neutral Na atom interacting with a neutral Re atom in vacuum, b = 0 trajectory on the lowest electronic state found, as a function of relative translational energy by scalar-relativistic Hartree-Fock (remark: not checked against measurements) → distance of closest approach (at 300 eV) 0.747 Å, distance of closest approach (at 1000 eV) 0.530 Å, distance of closest approach (at 3000 eV) 0.3642 Å
diffusion of the Al self-interstitial along the Σ7 (321)[-111] symmetric tilt grain boundary in CsCl-type RuAl by DFT-r2SCAN (remark: not checked against measurements; a path might leave an antisite behind; may depend on the cell's width) → migration barrier (along [1-45]) 2.34 eV